DFT results

When Zn4Te3Se (P-43m) is calculated with r²SCAN+rVV10, the formation energy relative to the convex hull is 18 meV atom⁻¹, the atomization energy per atom is 2.71 eV atom⁻¹, the density is 5.63 g cm⁻³ and the formation enthalpy with spin-orbit coupling is -0.583 eV atom⁻¹.